{"compound": "bare Co(0001) slab", "system": "MoOF4 adsorbed, surface cell area 0.84 nm²", "method": "r2SCAN+rVV10", "remark": "the adsorbed molecule has a nearly broken bond", "shortest distance from the molecule's Mo to the surface's Co [Å]": 2.36, "shortest distance from the molecule's O to the surface's Co [Å]": 1.94, "shortest distance from the molecule's F to the surface's Co [Å]": 2.03, "elongation of the molecule's most stretched Mo-O bond on adsorption [%]": 23, "net Bader charge of the adsorbed molecule [e]": -1.52}